DFT results

When Li2Sr5O5 [R3m] is calculated with r2SCAN, the net moment is 0.0 μB/atom.
We ran r2SCAN on LiSrP [Pnma] and found that its electronic permittivity is 7.09.
We ran r²SCAN+rVV10 on KPd3IrTe5 [R3m] and found that its density is 8.21 g/cm³, its energy above competing phases is 88 meV/atom, its cohesive energy is 3.86 eV/atom and its states at Fermi level is 0.43 per eV per atom.
We ran r²SCAN+rVV10 on RbIBr2 [P21/m] (remark: without LO-TO splitting) and found that its top optical phonon is 202 cm-1.